When a free-standing (101) film of 5 cation layers cut from tetragonal (P42/nmc) ZrO2 (indexed on a 3.6 × 3.6 × 5.2 Å cell, with 3 NH3 taken up on each face per 45 Å² cell) is calculated with one-shot HSE06 on r2SCAN+rVV10 orbitals and geometries (remark: not checked against measurements), the energy of the crystal that it was cut from relative to the bulk monoclinic (P21/c) phase is 96.6 meV per cation. When an unsupported 5-cation-layer (111) slab cleaved from ferroelectric o-Hf0.5Zr0.5O2 (Pca21) ([001] polar axis, Hf and Zr on alternating atomic planes, H2O adsorbed on both surfaces at 1 per 45 Å² each) is calculated with LDA on r2SCAN+rVV10 geometries (remark: not checked against measurements), the energy of the crystal that it was cut from relative to the bulk monoclinic (P21/c) phase is 43.3 meV per cation. We ran PBEsol on r2SCAN+rVV10 geometries on a free-standing HfO2 slab (parent phase: tetragonal P42/nmc, orientation: (001), cation layers: 8) (indices for (a, b, c) = (3.6, 3.6, 5.2) Å, 2 H2O(ads) per 25 Å² on each side) (remark: not checked against measurements) and found that its energy of the crystal that it was cut from relative to the bulk monoclinic (P21/c) phase is 134.8 meV per cation.